Computed values

Formula  Symmetry  Case  Functional  Remark  Electron affinity [eV]  experiment
Cd₃HgZnTe₅  Cm, monoclinic  (010) face, 9.1 Å film  PBE+D3(BJ)  -  3.76  -
BaAg₂S₂  P3̄m1, trigonal  (112̄0) face, 8.8 Å film  DFT (PBEsol)  -  3.13  -
Si-I  -  (001) face, 5.4 Å film, hydrogen-capped  DFT (PBEsol)  -  3.45  -
Sn2Ge2SeS3  -  sheet  r2SCAN+rVV10  doubtful  4.00  -
quartz (SiO₂)  P3₂21, trigonal  (0001) face, 5.4 Å film  DFT (PBEsol)  -  4.74  SiO2 (amorphous): electron affinity = 0.9 eV (300 K, approximate)
Ge₃STe₂  Cm, monoclinic  (010) face, 8.1 Å film  DFT (PBEsol)  -  4.10  -
zinc-blende InP  F-43m  (110) surface, 16.7 Å film  DFT-LDA  -  4.17  electron affinity = 4.38 eV (single crystal, (110) face, photoelectric threshold minus gap)
Sc₂AlN₃  -  thin film exposing the (101̄0) face, about 8 Å thick ({211} on the underlying cubic axes)  hybrid DFT (HSE06)  -  2.79  -
TiO₂  Pnma, orthorhombic  (010) face, 7.5 Å film  hybrid DFT (HSE06)  -  3.97  TiO2 (rutile, P42/mnm): electron affinity = 4 eV (single crystal, derived from Au barrier height, assuming effective mass 9 m0, Au Schottky barrier)
CdHgSTe  P3m1, trigonal  (112̄0) face, 6.7 Å film  DFT (PBEsol)  -  4.10  -
w-InN  -  (101̄0) face, 12.3 Å film  r2SCAN+D3(BJ)-ATM  -  4.87  InN (P63mc): electron affinity = 5.8 eV
Lu₂Se₃  Immm, orthorhombic  (010) face, 11.0 Å film  DFT (PBEsol)  -  4.21  -
Ga₂AsCl  Pmn2₁, orthorhombic  (100) face, 6.0 Å film  DFT-LDA  -  4.81  -
MgZnO2  P3m1  (11-20) surface, 4.9 Å film  HSE06@PBE  -  3.27  -
Ga3Al2As5  Imm2  (100) surface, 8.1 Å film  HSE06@PBE  -  3.76  -
HfSnO₄  P4̄2₁m, tetragonal  (100) face, 4.8 Å film  HSE06@PBE  -  5.15  -
Zn₂SeS  P3m1, trigonal  (112̄0) face, 7.8 Å film  PBE0+D3(BJ)-ATM  -  2.83  -
Cs₂ZrF₆  P3̄m1, trigonal  (101̄0) face, 21.4 Å film  HSE06@PBE  -  0.54  -
ScSbTe3  -  sheet  hybrid DFT (HSE06)  -  4.65  -
BaYbPBr  R3m, rhombohedral  (112̄0) face, 4.4 Å film  DFT (PBE)  4f levels left out  2.11  -
GeCSi₆  Cm, monoclinic  (010) face, 7.4 Å film  DFT (PBE)  -  4.90  -
AlBN₂  Pmc2₁, orthorhombic  (010) face, 20.1 Å film  vdW-DF  -  3.06  -
BiSbSe₃  R3m, rhombohedral  isolated sheet, 2 layers  r2SCAN+D3(BJ)  doubtful  4.89  -
GeSi₅  Imm2, orthorhombic  (100) face, 7.7 Å film, hydrogen-capped  HSEsol  -  3.32  -